Simulation summary

hybrid DFT (HSE06) run on rhombohedral WFe6O12 (space group R-3, #148) finished: computed electronic band gap = 3.2 eV
r2SCAN+rVV10 run on orthorhombic InNaI4 (space group P212121, #19) finished: crystal density = 4.43 g/cc, cohesive energy of the solid = 2.49 eV per atom
r2SCAN+U run on triclinic NbNiAg3O5 (space group P-1, #2) finished: crystal density = 6.88 g/cc, E_compound − E_competing phases = 20 meV atom⁻¹
DFT (r2SCAN) run on monoclinic Zr3Fe3Mn2Y4Sr4O24 (space group Cc, #9) finished: crystal density = 5.58 g/cc, E_compound − E_competing phases = 58 meV atom⁻¹, cohesive energy of the solid = 6.29 eV per atom
DFT (r2SCAN) run on hexagonal IrNi6 (space group P63/m, #176) finished: V/N = 11 A^3/atom
r2SCAN+rVV10 run on LiAl2SbO6 (space group Pmn21), no spin finished: formation enthalpy = -2.6 eV per atom
DFT (r2SCAN) run on monoclinic CuLa3O5 (space group P21/c, #14) finished: formation enthalpy = -3.2 eV per atom
r2SCAN+rVV10 run on monoclinic LaGeO6P (space group P21/c, #14) finished: computed electronic band gap = 4.7 eV